FeMnPdPt (space group Pmmm), on the lattice of MnFePtNi by PBEsol → ⟨d$_{NN}$⟩ 2.581 angstrom, average Pd-site bond length (12 nearest neighbors) 2.588 angstrom
PtTe2 (space group Fd-3m), on the lattice of SnTe2 by LDA → ⟨d$_{NN}$⟩ 2.674 angstrom, average Pt-site bond length (6 nearest neighbors) 2.674 angstrom